Computed values

r2SCAN meta-GGA gives an O atom (neighbours Ga at 1.93 Å (which has 5 O), In at 2.02 Å (4 O), In at 2.11 Å (5 O); 3.42 Å from the defect) at interstitial H (charge -1; as H on metal; nearest metals In at 1.8 Å, In at 2.0 Å, Ga at 2.8 Å, Ga at 2.8 Å and In at 3.2 Å) in amorphous In-Ga oxide (In:Ga = 1:5) (remark: such values missed their lab check; a learned potential made the glass; usually not the lowest form at this charge; includes a lasting rearrangement of the glass; the sign means little, as η is near 1) a quadrupole coupling C_Q of ¹⁷O of 3.40 MHz and a field-gradient asymmetry η of 0.97.

PBE0-D3(BJ) on r2SCAN+rVV10 geometries gives the reaction Si-O + HCl → Si-Cl + H-O of one molecule with one Si-O bond in standard-density a-SiO2 network prepared by the bond-switch technique (one representative site, d(Si–O) = 1.61 Å, ∠Si–O–Si = 146°, attacked Si bound to 4 O, leaving O to 2 Si) (remark: the same calculation in r2SCAN+rVV10 missed its lab check on reaction energies; the glass is a bond-switching model; the attacked bond doesn't fully break) a reaction energy (from the free gas and the empty glass, negative if favourable) of 1.15 eV.